Simulation summary

formula; symmetry; theory; result
Ir9Rh2Co; P4/mmm; r2SCAN meta-GGA; "electrons per atom (filled shells, Co 3d) 7.6; band centre from the Fermi level (filled shells, Co 3d) -2.88 eV; electrons per atom (filled shells, Rh 4d) 8.1; band centre from the Fermi level (filled shells, Rh 4d) -3.63 eV; electrons per atom (filled shells, Ir 5d) 7.8; band centre from the Fermi level (filled shells, Ir 5d) -3.79 eV"
Sn6NiY2; Cmmm; r2SCAN meta-GGA; "unscreened plasma energy of free electrons 4.46 eV; least unscreened plasma energy over polarisations 2.50 eV; lowest plasmon 14.07 eV; plasmonic quality −ε1/ε2 at 633 nm 0.18; sunlight absorbed by an opaque piece 39 %; daylight through a 10 nm film 21 %"
Cs2SrC2O6; R-3m; r²SCAN shifted to the HSE06 gap; "refractive index at 589 nm (across c) 1.69; refractive index at 589 nm (along c) 1.55"
CaY2Au6; P6/mmm; r2SCAN meta-GGA; resistivity times mean free path along worst axis 20.7 ×10⁻¹⁶ Ω m²